{"formula": "CsMnAu4", "sg": "#187", "xc": "DFT (r2SCAN)", "calculated density [g/cm3]": 11.15, "energy relative to competing phases [meV/atom]": 140, "atomization energy per atom [eV/atom]": 3.11, "D(EF) [per eV per atom]": 0.31}
{"formula": "CsNa2AuTe2", "sg": "#139", "xc": "DFT (r2SCAN)", "calculated density [g/cm3]": 4.42, "energy relative to competing phases [meV/atom]": 22, "atomization energy per atom [eV/atom]": 2.76}